First-principles data

A Hf atom (in C12H15HfO; bonded to O and 10 C, and to O of the surface) of the adsorbed product of the step O-Hf(MeCp)2(OMe)* + H2O → O-Hf(MeCp)2(OH)* + MeOH (earlier: Hf(MeCp)2Me(OMe) binds at O-H and loses Me as CH4) on hydroxylated monoclinic HfO2(-111) surface (2.3 terminal OH/nm², 2.3 bridging OH/nm²) (coverage 0.76 per nm²) was studied in r²SCAN ΔSCF on r²SCAN+rVV10 geometries (remark: its lab check passed, but had no case like this; its calibration, in a metal, may not carry over; the product may have lower forms; less sure for a transition metal in a compound), where its hafnium 4f7/2 ionisation energy referred to the adsorbate-free surface's vacuum level after calibration against a single measured line equals 21.30 eV.